Simulation summary

## Cs4Au2AsP [Amm2], -0.8% uniaxial strain along [100]
TASK results
directional harmonic mean hole mass ⟨1/mh*⟩⁻¹: 1.146 m₀

## FeBiTe [P21/c], on the lattice of FeSbTe
r2SCAN meta-GGA results
directional harmonic mean hole mass ⟨1/mh*⟩⁻¹: 0.461 m₀

## B5PAs4 [R3m, #160]
r2SCAN-L results
directional harmonic mean hole mass ⟨1/mh*⟩⁻¹: 0.245 m₀

## C11H13ClN2O [P-1, #2]
rVV10 results
remark: doubtful
directional harmonic mean hole mass ⟨1/mh*⟩⁻¹: 3.883 m₀

## C16H4F6P2Se2 [P-1, #2], at 3 GPa
r2SCAN+D3(BJ) results
remark: doubtful: the cell isn't fully relaxed
directional harmonic mean hole mass ⟨1/mh*⟩⁻¹: 1.659 m₀

## Ag3Cd2PO6 [C2/m]
r2SCAN-L results
remark: doubtful
directional harmonic mean hole mass ⟨1/mh*⟩⁻¹: 1.669 m₀

## La2NSeF [C2/m, #12]
GGA-PBEsol results
remark: doubtful
directional harmonic mean hole mass ⟨1/mh*⟩⁻¹: 1.545 m₀

## Mo3S4Se2 [Cm, #8], at 6 GPa
rev-vdW-DF2 results
directional harmonic mean hole mass ⟨1/mh*⟩⁻¹: 0.616 m₀

## Ba2CN2H2 [P-3m1, #164]
HSE06 hybrid DFT results
remark: doubtful: two programs disagree under PBEsol
directional harmonic mean hole mass ⟨1/mh*⟩⁻¹: 1.328 m₀

## C10H15N3O8 [P1]
v2-sregTM results
remark: doubtful
directional harmonic mean hole mass ⟨1/mh*⟩⁻¹: 3.175 m₀

## B2SbAs [Cm, #8], [100] axis strained uniaxially by +3%
r2SCAN meta-GGA results
directional harmonic mean hole mass ⟨1/mh*⟩⁻¹: 0.272 m₀
energy difference ΔE with respect to the unstrained lattice: 10.76 meV/atom
uniaxial stress (+ tensile, − compressive): 7.163 GPa

## Ba3In2O6 [I4/mmm], +1.5% uniaxial strain along [100], other dimensions held
r2SCAN meta-GGA results
directional harmonic mean hole mass ⟨1/mh*⟩⁻¹: 0.936 m₀
energy difference ΔE with respect to the unstrained lattice: 1.467 meV/atom
uniaxial stress (+ tensile, − compressive): 2.148 GPa

## GaAl3P2Sb2 [Amm2], -3% uniaxial strain along [001], other dimensions held
r2SCAN meta-GGA results
directional harmonic mean hole mass ⟨1/mh*⟩⁻¹: 0.246 m₀
energy difference ΔE with respect to the unstrained lattice: 7.591 meV/atom
uniaxial stress (+ tensile, − compressive): -3.327 GPa

## InTlF6 [R-3, #148], at the lattice parameters of InRhF6
DFT-LDA results
remark: doubtful
directional harmonic mean hole mass ⟨1/mh*⟩⁻¹: 2.111 m₀

## C2H6Ca [P2_1/c, #14]
HSE06+D3(BJ) results
remark: doubtful
directional harmonic mean hole mass ⟨1/mh*⟩⁻¹: 1.567 m₀

## ordered Mg0.5Zn0.5Se [P3m1, #156]
r2SCAN meta-GGA results
directional harmonic mean hole mass ⟨1/mh*⟩⁻¹: 0.469 m₀